Computed values

Crystal; System; Theory; Remark; Result
a-Al2O3/a-SiO2 interface with a nearby oxygen vacancy; distance to interface 1 = 5.2 Å, in a-Al2O3, Al coordination number 4; DFT-HSE06; "one site in one model; a nearby site is lower; a lower state of another sort isn't counted; includes a wider rearrangement of the stack; not converged with the cell's size; a lower structure may be missing; this method missed its lab check"; defect effective U parameter centered on charge state +1 -0.85 eV
1,3-dimethylimidazol-2-ylidene adsorbed on amorphous Si3N4 with 4.3 NH2 and 4.3 NH per nm²; coverage 0.86 per nm², intact; r²SCAN+rVV10; "one small patch, and a learned potential made the glass; the surface is metastable, as it has a lower form"; "adsorbate net charge from Bader analysis 0.04 e; adsorption-induced vacuum level shift -0.29 eV"
gas-phase dissociative electron attachment e⁻ + PtMe2 → PtMe + CH3⁻; -; ωB97M-V//ωB97X-D3(BJ); "not checked against measurements; includes a large, rough spin-orbit shift"; thermochemical threshold at 0 K 2.48 eV
gas-phase reaction W(NtBu)2(OMe)2 → W(NtBu)2(OMe) + OMe; -; ωB97M-V//PBE0-D3(BJ); not checked against measurements; "bond-breaking enthalpy at 298 K 408.8 kJ mol⁻¹; ΔG_rxn at 298 K and 1 bar 353 kJ mol⁻¹; ΔG_rxn at 500 K and 1 bar 312 kJ mol⁻¹; ΔG_rxn at 700 K and 1 bar 272 kJ mol⁻¹"
amorphous SiO2 with 4.1 OH per 100 Å² of surface; "reaction O-H* + Ru(EtCp)(dmpd) → O-Ru(EtCp)* + Hdmpd (Ru(EtCp)(dmpd) = (2,4-dimethylpentadienyl)(ethylcyclopentadienyl)ruthenium) at a full inhibitor layer of trimethoxy(propyl)silane (bound by Si(nPr)(OMe)3 + H* → SiC5H13O2* + CH4O; 2.8 per nm²), less one molecule per cell,, 1.45 nm² surface unit cell, gas-phase pressure of 10 Pa"; transition-state theory on r²SCAN+rVV10; "not checked against measurements; one patch of a glass that a learned potential made; the slab has a lower form; with estimated vibrations"; "log10(r_net / s⁻¹) per site at 150 °C, competing reactions neglected -11.8; log10(r_net / s⁻¹) per site at 250 °C, competing reactions neglected -8.6; log10(r_net / s⁻¹) per site at 350 °C, competing reactions neglected -6.4"
Mo(C6H6)2 adsorbed on TiN(111) whose next N layer is made up entirely of O, with one H per three O, attached to O; adsorbed as the whole molecule, 1.08 per square nanometre; r²SCAN+rVV10; an idealized termination; "closest nonbonded contact between adsorbate Mo and surface H 2.94 Å; maximum change in Mo–C bond length upon adsorption 0.026 Å"
clean (100) face of silicon with p(2×2)-ordered buckled dimers; "band of the C-H stretch of CH2 bonded to C and N (mixed with the symmetric C-H stretch of CH3 bonded to N; the lower in wavenumber of 2 such; 2 modes per cell) at the reacting site after the step Hf(NEtMe)4 → Hf(NEtMe)3* + NEtMe*, simulation cell of 1.2 nm²"; rev-vdW-DF2; the product may have lower forms; intensity-weighted average harmonic wavenumber 2822 cm-1
perovskite SrTiO3 with 4 Sr replaced by Ca in a supercell of 8 formula units; one quasi-random cell, (001) film clamped to the lattice of LaNiO3, space group Pm, pseudocubic axes a ≤ b; r²SCAN+rVV10; "this method missed its lab check; the perovskite cell's tilts and polarity may come from its cation order; for one orientation of the dopants; the cell is polar, so this may be a frozen ferroelectric's response; r2SCAN+rVV10 missed a lab check of how strain shifts anatase's soft mode; omits the quantum motion that keeps real SrTiO3 non-polar"; "soft phonon frequency for polarization along a 102 cm-1; soft-mode frequency ωs in the b direction 41 cm-1; soft-mode frequency along the c axis 113 cm-1; relative contribution of the soft mode to the lattice dielectric constant along a 0.11; fractional soft-mode contribution to ε_ion along b 0.20; fractional soft-mode contribution to ε_ion along c 0.21"
amorphous InGaZnO4 (cooled at 270 K/ps); "Ga atom (bonded to 4 O; 3.65 Å from the defect) at an O vacancy holding one H (charge +1; as H on metal; the missing O was bonded to 1 In, 1 Ga and 2 Zn; nearest metals Ga at 1.9 Å, In at 2.2 Å, Zn at 2.3 Å, Zn at 2.5 Å and Zn at 3.6 Å)"; HSE06 on r²SCAN geometries; "such values missed their lab check; a learned potential made the glass; includes a lasting rearrangement of the glass"; ⁷¹Ga quadrupole coupling constant (C_Q) -16.9 MHz
amorphous indium zinc oxide with an atomic In:Zn ratio of 2:1; "In atom (with a share of the trapped electrons; neighbours O at 2.15, 2.18 and 2.36 Å; H at 1.99 Å; nearest metal Zn at 2.87 Å; 1.85 Å from the defect) at an O vacancy holding one H (charge -1; as H on metal; the missing O was bonded to 3 In and 1 Zn; nearest metals In at 1.8 Å, In at 2.0 Å, Zn at 2.1 Å, In at 3.2 Å and In at 3.4 Å)"; DFT-r2SCAN; "such values missed their lab check, which had only other elements; a learned potential made the glass; it may ionize in a larger cell; metals trap two of the electrons, and in HSE06 such forms are almost never as stable as charge +1; includes a lasting rearrangement of the glass; the sign means little, as η is near 1"; "C_Q (e²qQ/h) of ¹¹⁵In -173 MHz; asymmetry parameter η of the electric field gradient tensor 0.90"
amorphous gallium zinc oxide with an atomic Ga:Zn ratio of 1:1; "Ga atom (bonded to 4 O; 3.80 Å from the defect) at interstitial H (charge +1; as a hydroxyl; nearest metals Ga at 2.4 Å, Ga at 2.4 Å, Ga at 2.9 Å, Ga at 3.1 Å and Ga at 3.7 Å)"; HSE06 on r²SCAN geometries; "such values missed their lab check; a learned potential made the glass"; ⁷¹Ga quadrupole coupling constant (C_Q) 12.6 MHz
gaseous SnH3Ph; name: trihydrido(phenyl)tin; binary-encounter-Bethe (BEB) theory on Hartree-Fock orbitals with an ωB97M-V threshold; not checked against measurements; "Maxwellian-averaged ionization rate coefficient at an electron temperature of 2 eV 6.1e-16 m³/s; Maxwellian-averaged ionization rate coefficient at an electron temperature of 3 eV 4.5e-15 m³/s; Maxwellian-averaged ionization rate coefficient at an electron temperature of 5 eV 2.7e-14 m³/s; Maxwellian-averaged ionization rate coefficient at an electron temperature of 10 eV 1.3e-13 m³/s"